Calculated properties

Compound, Symmetry, Case, Theory, Work function Φ [eV]
LaAgAl3, I4mm, "(100) surface, 8.7 Å film", PBE, 3.94